cubic ScAl₃ [Pm3̄m, no. 221], Ag diffusion by exchange with a vacancy, on the Al sublattice, in a pair with one Al vacancy by RPBE on r²SCAN geometries (remark: not checked against measurements; activation energies built on it missed their lab check) => Em (3D) 0.94 eV, E_saddle,max (solute hops) − E_min (solute–vacancy pair) 0.90 eV
TiB2 [P6/mmm], Al migration by the interstitial mechanism by RPBE on r²SCAN geometries (remark: not checked against measurements) => barrier to migration parallel to the (001) plane 2.35 eV, Em (3D) 2.75 eV, E_int − E_min, with E_int for the true interstitial and E_min for the lowest-energy form, on a host site 2.20 eV, interstitial migration energy Em along a path that never takes a substitutional site 0.15 eV
diffusion of the interstitial H along the Σ3 (111)[1-10] symmetric tilt grain boundary in CsCl-type RuAl by DFT (PBEsol) (remark: not checked against measurements) => energy barrier to migration along [11̄0] 0.31 eV, energy barrier to migration along [112̄] 0.31 eV, lowest-direction migration energy relative to bulk 0.13 eV, migration barrier in the easiest direction minus the bulk's, plus the segregation energy 0.02 eV
fcc Ir [Fm3̄m, no. 225], Ta–vacancy pair moving on the Ir sublattice, path: the lowest for long-range travel by DFT (PBEsol) => E_mig 2.72 eV
4H-SiC, Snᵢ diffusion, path: the lowest for long-range travel within one plane, charge +2 by DFT (r2SCAN) (remark: not checked against measurements) => E_mig 3.64 eV
diffusion of the Al self-interstitial along the Σ7 (321)[-111] symmetric tilt grain boundary in CsCl-type NiAl by RPBE (remark: not checked against measurements; a path might leave an antisite behind; may depend on the cell's width) => energy barrier to migration along [14̄5] 1.20 eV
adsorbed niobium atom on the Al-terminated (001) facet of Al₃Nb in the D0_22 phase, bulk-truncated surface, most stable termination by RPBE (remark: the same calculation in r2SCAN missed its lab check on pure metals' adatoms; its lowest form is Nb on Al's site plus Al adatom; uses lower magnetic states in which it wasn't relaxed; this ideal face wouldn't be stable in equilibrium) => energy barrier to migration 2.23 eV, activation energy Q for diffusion, formation plus migration, at exact stoichiometry and 300 °C 3.20 eV, saddle-point energy relative to the unreconstructed defect 0.87 eV
orthorhombic ScSi [Cmcm, no. 63], Si monovacancy by DFT (r2SCAN) (remark: this method missed its lab check on diffusion in compounds) => migration energy along the c axis 0.69 eV, Q∥c (formation plus migration), stoichiometric crystal at 300 °C 2.81 eV
hcp Ru, Fᵢ diffusion, path: the lowest for long-range travel along one line by DFT (r2SCAN) => E_mig 0.56 eV
wurtzite AlN, Ca–vacancy pair moving on the Al sublattice, path: the lowest for long-range travel within one plane, charge -4 by DFT (r2SCAN) (remark: the pair may not be bound; not checked against measurements) => E_mig 2.64 eV, migration volume ΔVm = ∂Em/∂P -1.4 Å^3, slope of migration energy vs. tensile biaxial strain in the (001) plane 68 meV/%, minimum strain derivative of the migration barrier over orientations, uniaxial stress along [100] (tensile strain positive) -64 meV/%, (∂Em/∂ε)_max over orientations, uniaxial stress along [100], tension positive 134 meV/%
fcc Cu, Au–vacancy pair moving on the Cu sublattice, path: the lowest for long-range travel by DFT (PBEsol) => E_mig 0.83 eV
diffusion of the Ni self-interstitial in bulk Pnma NiSi by RPBE+D4 (remark: the same calculation in r2SCAN missed its lab check; a path might leave an antisite behind) => E_mig 1.93 eV
orthorhombic ReAl₆ [Cmcm, no. 63], Al interstitial by RPBE (remark: the same calculation in r2SCAN missed its lab check on diffusion in compounds) => migration barrier along the a axis 0.52 eV, total activation enthalpy of diffusion along [100], ΔHf + ΔHm, at stoichiometry and 300 °C 1.90 eV, activation energy for migration along [010] 0.52 eV, activation energy for diffusion along b (formation + migration), stoichiometric crystal at 300 °C 1.90 eV, migration energy along the c axis 0.35 eV, Q∥c (formation plus migration), stoichiometric crystal at 300 °C 1.74 eV
cuprite Cu₂O, Hᵢ diffusion, path: the lowest for long-range travel, charge +1 by DFT (PBEsol) (remark: not checked against measurements) => E_mig 0.28 eV, migration volume ΔVm = ∂Em/∂P 1.3 Å^3, strain derivative of the migration barrier for biaxial strain in the (001) plane (tensile positive), minimum over orientations -15 meV/%, rate of change of the diffusion barrier with equibiaxial tensile strain in the (001) plane, highest value over orientations 4 meV/%, minimum strain derivative of the migration barrier over orientations, uniaxial stress along [110] (tensile strain positive) -3 meV/%, (∂Em/∂ε)_max over orientations, uniaxial stress along [110], tension positive 1 meV/%
Mo2N [I41/amd], Si migration by the vacancy mechanism, on Mo's site, paired with a vacancy of Mo by HSE06 on r²SCAN geometries (remark: not checked against measurements; the host's order may not be its lowest; the perfect host can distort, which makes this less sure; a hybrid on so coarse a k-mesh is unreliable in a metal; activation energies built on it missed their lab check) => Em (3D) 2.32 eV, E_saddle,max (solute hops) − E_min (solute–vacancy pair) 2.32 eV
diffusion of the Ni self-interstitial along the coincidence interface of Si-terminated NiSi2(111) with Ta-terminated WC-type TaN(0001), 7:12 heterointerface supercell, azimuthal angle 10.9°, misfit strain of -1% and -1% accommodated in TaN by DFT (r2SCAN) (remark: this method missed its lab check; an idealized interface; a path might leave an antisite behind) => energy barrier to migration along [1̄01] 1.58 eV, energy barrier to migration along [12̄1] 1.58 eV, lowest-direction migration energy relative to bulk -0.11 eV, migration barrier in the easiest direction minus the bulk's, plus the segregation energy -1.91 eV
the Al adatom on Al/Ru-terminated Os2Al3-type Ru2Al3(112), ideal cut, lowest-energy termination by DFT (PBEsol) (remark: the same calculation in r2SCAN missed its lab check on pure metals' adatoms; this ideal face wouldn't be stable in equilibrium; uses lower magnetic states in which it wasn't relaxed) => migration energy barrier in the [1̄10] direction 0.82 eV
CaF2-type CoSi₂, Al–vacancy pair moving on the Co sublattice, path: the lowest for long-range travel by DFT (PBEsol) (remark: not checked against measurements) => E_mig 2.89 eV
Zr adatom on ZrSi₂(021) (C49 structure, Si-terminated), ideal, unreconstructed surface by RPBE (remark: the same calculation in r2SCAN missed its lab check on pure metals' adatoms; a lower form of the defect may exist; uses lower magnetic states in which it wasn't relaxed; another, rearranged cut of this plane is lower; this ideal face wouldn't be stable in equilibrium) => migration energy barrier in the [100] direction 1.29 eV, sum of formation and migration energies for diffusion along [100], stoichiometric composition at 300 °C 3.09 eV
trigonal Ta₂C [P3̄m1, no. 164], Niᵢ diffusion by optB86b-vdW on r²SCAN geometries (remark: not checked against measurements) => barrier to migration parallel to the (001) plane 2.68 eV, upper-bound activation energy for migration in three dimensions 4.00 eV, transition-state solution energy of Ni, highest saddle, vs. elemental bulk Ni 6.11 eV
diamond cubic Si, Agᵢ diffusion, path: the lowest for long-range travel, charge +1 by DFT (PBEsol) => E_mig 0.40 eV
rhombohedral MoAl₅ [R3̄c, no. 167], Mo interstitial by RPBE (remark: the same calculation in r2SCAN missed its lab check on diffusion in compounds; its lowest form is Mo on Al's site plus Al interstitial; a lower path may exist) => in-plane migration energy Em (⊥ c) 0.71 eV, basal-plane diffusion activation energy Q, E_f + Em, stoichiometric composition at 300 °C 6.69 eV, basal-plane migration barrier relative to the lowest metastable state on the path 0.50 eV, saddle-point energy relative to the unreconstructed defect, in the basal plane 0.11 eV, migration energy along the c axis 0.89 eV, Q∥c (formation plus migration), stoichiometric crystal at 300 °C 6.87 eV
ZrN [Fm-3m], Ta migration by the interstitial mechanism by RPBE on r²SCAN geometries (remark: not checked against measurements) => Em (3D) 1.17 eV, transition-state solution energy of Ta, highest saddle, vs. elemental bulk Ta 11.49 eV
tetragonal Al₂Cu [I4/mcm, no. 140], Zn diffusion by exchange with a vacancy, on the Al sublattice, in a pair with one Al vacancy by RPBE on r²SCAN geometries (remark: not checked against measurements; activation energies built on it missed their lab check) => barrier to migration parallel to the (110) plane 0.67 eV, upper-bound activation energy for migration in three dimensions 0.89 eV, E_saddle,max (solute hops) − E_min (solute–vacancy pair) 0.48 eV
diffusion of the Si vacancy along the coincidence interface of B20 CoSi(001) with TiN(001), matched at 4:9 surface cells, rotated by 0°, TiN strained by -2.4% and -2.4% by RPBE (remark: the same calculation in r2SCAN missed its lab check; an idealized interface; not relaxed in its magnetic state; the interface was relaxed in a higher electronic state) => energy barrier to migration along [100] 1.39 eV, energy barrier to migration along [010] 1.32 eV, lowest-direction migration energy relative to bulk 0.40 eV, migration barrier in the easiest direction minus the bulk's, plus the segregation energy -0.67 eV
cubic MgO [Fm3̄m, no. 225], In–vacancy pair moving on the Mg sublattice, path: the lowest for long-range travel, charge -1 by DFT (PBEsol) (remark: not checked against measurements) => E_mig 2.17 eV
trigonal Ta₂N [P3̄1m, no. 162], Cuᵢ diffusion by DFT (r2SCAN) (remark: not checked against measurements) => barrier to migration parallel to the (001) plane 1.88 eV, Em (3D) 3.18 eV, transition-state solution energy of Cu, highest saddle, vs. elemental bulk Cu 6.25 eV
cubic C [Fd3̄m, no. 227], Clᵢ diffusion, path: the lowest for long-range travel, charge -1 by hybrid DFT (HSE06) (remark: a change of spin could lower the barrier) => E_mig 2.59 eV
orthorhombic TiSi₂ [Fddd, no. 70], Coᵢ diffusion, cell setting with a < b < c by DFT (r2SCAN) (remark: not checked against measurements) => Em (3D) 1.92 eV, transition-state solution energy of Co, highest saddle, vs. elemental bulk Co 2.69 eV
cassiterite (SnO₂), Mnᵢ diffusion, path: the lowest for long-range travel along one line, charge +3 by hybrid DFT (HSE06) (remark: not checked against measurements) => E_mig 0.64 eV, migration volume ΔVm = ∂Em/∂P 1.9 Å^3
the Cu adatom on Al/Cu-terminated C2/m CuAl(20-1), ideal cut, cell with β = 125° by DFT (r2SCAN) (remark: this method missed its lab check on pure metals' adatoms; a lower path may exist; a lower form of the defect may exist; another, rearranged cut of this plane is lower; this ideal face wouldn't be stable in equilibrium) => Em⊥, migration barrier perpendicular to the [01̄0] direction 1.51 eV, activation energy for diffusion perpendicular to [01̄0] (formation + migration), stoichiometric crystal at 300 °C 1.70 eV
cubic TiN [Fm3̄m, no. 225], Al diffusion by exchange with a vacancy, on the Ti sublattice, in a pair with one Ti vacancy by PBEsol on r²SCAN geometries (remark: not checked against measurements; activation energies built on it missed their lab check) => Em (3D) 3.92 eV, E_saddle,max (solute hops) − E_min (solute–vacancy pair) 2.55 eV